P21/c Co2Al9(101)/Pmn21 Cu2HgSiSe4(110) interface by r²SCAN+rVV10 => minimum atom–atom distance between film and substrate 2.34 angstrom, interface dipole potential step ΔV -0.13 eV
Pm-3m CuAu3(111)/P21 Te2O5(10-1) interface by r²SCAN+rVV10 => minimum atom–atom distance between film and substrate 1.90 angstrom, interface dipole potential step ΔV -1.09 eV
Pm-3m YZn(100)/P-3m1 Pd3P2S8(0001) interface by r²SCAN+rVV10 => minimum atom–atom distance between film and substrate 2.19 angstrom, interface dipole potential step ΔV -1.13 eV
I4/m Nb4N5(001) on P63mc AlN(10-10) by r²SCAN+rVV10 => minimum atom–atom distance between film and substrate 1.90 angstrom, interface dipole potential step ΔV -0.70 eV